- free-standing GeO2(100) thin film (rutile, P42/mnm, 6 cation layers), 2×2 cell, with 5 H2O taken up on each face per 51 Å² cell: r2SCAN+rVV10 (remark: not checked against measurements) cation-plane spacing d(1–2), numbered from the outermost plane, mean of top and bottom 2.213 Å, cation-plane spacing d(2–3), numbered from the outermost plane, mean of top and bottom 2.200 Å, cation-plane spacing d(3–4), numbered from the outermost plane, mean of top and bottom 2.200 Å